{"compound": "F-covered α-cristobalite SiO2(101) (F coverage = 4.9 nm⁻²)", "system": "C atom (bonded to 3 H and Al; one of 2 alike) of intact adsorbed AlMe2Cl, coverage 0.61 × 10¹⁴ cm⁻²", "method": "r2SCAN ΔSCF on r2SCAN+rVV10 geometries", "remark": "not checked against measurements", "C 1s BE shift from the vapor-phase Me2AlCl value for C with bonds to 3 H and Al [eV]": -0.82, "initial-state part of the C 1s shift (relative to C bonded to 3 H and Al in gaseous AlMe2Cl) [eV]": -0.30, "final-state (screening) part of the C 1s shift (relative to C bonded to 3 H and Al in gaseous AlMe2Cl) [eV]": -0.52}
{"compound": "reaction Al(C2H5)(MeCp)* → Al(C2H5)* + (MeCp)* on Al/Sc-terminated Al3Sc(111)", "method": "rev-vdW-DF2", "remark": "this method missed its lab check", "activation energy from the adsorbed reactant [eV]": 0.09}
{"compound": "gas-phase reaction Mg(OEt)2 → Mg(OEt) + OEt", "method": "a collision-limit estimate on ωB97M(2)//PBE0-D3(BJ)", "remark": "not checked against measurements", "upper bound on log10(k∞/s⁻¹) at 200 °C": -22.8, "upper bound on log10(k∞/s⁻¹) at 300 °C": -15.5, "upper bound on log10(k∞/s⁻¹) at 400 °C": -10.3}
{"compound": "bare C54-TiSi2(001)", "system": "reaction MoOCl4 → MoOCl2* + Cl* + Cl* (in which further bonds part too), 1.57 nm² cell, gas at 10 Pa", "method": "transition-state theory on optB88-vdW//r2SCAN+rVV10", "remark": "r2SCAN+rVV10 missed its lab check on sticking probabilities; a lower, reacted state exists; an upper limit; no saddle was found; other bonds change too; the slab has a lower form", "log10 γ (γ = reaction probability per collision) at 250 °C": 0.0}
{"compound": "film of SiO2 on (001) Si0.75Ge0.25 fully strained to Si", "system": "O vacancy (charge 0; 0.3 Å into the Si0.75Ge0.25 from the interface; nearest its centre are Si at 1.4 Å, Si at 1.4 Å and O at 2.4 Å) in a stack", "method": "PBEsol on HSE06 geometries", "remark": "atoms' shifts narrowly missed their lab check; one small model of the interface; the alloy is an ordered stand-in", "defect-induced Si 2p core-level binding energy shift (initial-state approximation, single atom at 4.1 Å from the defect centre, lower-valued of 2 groups there) [eV]": -0.01, "initial-state Si 2p BE shift due to the defect for the atom with the higher of 2 distinct values 4.1 Å from its center [eV]": 0.11, "defect-induced Si 2p BE shift in the initial-state approximation (one atom, 4.2 Å from the defect center) [eV]": 0.00}
{"compound": "amorphous In-Ga-Zn oxide (In:Ga:Zn = 4:2:3)", "system": "Zn atom (bonded to 4 O at 1.91 to 2.02 Å), defect-free, quenched sample 1", "method": "LAK on r2SCAN geometries", "remark": "such values missed their lab check; a learned potential made the glass", "QCC C_Q for Zn-67 [MHz]": -22.8}
{"compound": "4H-carborundum", "space_group": "P6_3mc, no. 186", "system": "Cr substituting for Si (Cr_Si), 4H polytype, charge -2, spin 2, on the quasi-cubic site of Si, about C3v symmetry, nucleus: Si with 4 C at 1.81 to 1.90 Å, 3.08 Å from the atom with the most spin, mean of 6 alike", "method": "hybrid DFT (HSE06)", "remark": "the isotropic part lacks core polarization", "isotropic hyperfine interaction with the ²⁹Si nucleus [MHz]": -10.3, "anisotropic HF interaction constant b for ²⁹Si (defined by A∥ = a + 2b) [MHz]": -0.43}
{"compound": "AlMe2Cl adsorbed on a free monolayer of MoS2, with one top S in 16 missing", "system": "not dissociated, surface concentration 0.72E14 cm-2", "method": "r2SCAN+rVV10", "remark": "not checked against measurements", "binding energy relative to ½ (Me2AlCl)2 in the gas phase (negative = more stable than the free molecule) [eV]": 0.01}
{"compound": "antipolar orthorhombic (Pbca) Hf0.5Zr0.5O2 with C on 12.5% of the cation sites", "system": "stress-free, one quasi-random Hf14Zr14C4O64 cell", "method": "HSE06 on r2SCAN+rVV10 geometries", "remark": "not checked against measurements", "HOMO offset relative to the polar orthorhombic Pca2_1 phase, with levels aligned at the anions [eV]": -0.02, "CBO with respect to the polar Pca21 phase, aligned at the anions [eV]": -0.10}
{"compound": "the aqueous cleavage of the Si-Cl bond of SiH(SiH3)2-Cl (a cluster model of silicon after a halogen's etch) by F⁻", "system": "3 further explicit waters, etchant at 1 mol/L, associative path", "method": "PBE0-D3(BJ)/SMD//B3LYP-D4", "remark": "this method missed its lab check; rough, as its top isn't a saddle", "activation free energy at 25 °C (largest rise from the reactants or any earlier minimum) [kJ mol⁻¹]": 38.5, "log10(k_Eyring/s⁻¹) per bond at 25 °C with 1 mol/L etchant": 6.1}
{"compound": "Si(001) 2×1 surface without co-adsorbates", "system": "reaction H* + H* → H2(g) (recombinative desorption) at the two atoms of one dimer (Ge-H and Ge-H), in-plane supercell area 2.36 nm²", "method": "r2SCAN+rVV10", "remark": "other bonds change too; the surface rearranged as it relaxed", "ΔZPE‡ [eV]": -0.11, "ZPE correction to the reaction energy, with separated products as the final state [eV]": -0.14}
{"compound": "gas-phase dissociative ionization e⁻ + ZrCpBr → ZrBr⁺ + Cp + 2 e⁻", "method": "PBE0-D3(BJ)//ωB97X-D3(BJ)", "remark": "not checked against measurements", "thermochemical threshold at 0 K [eV]": 11.50}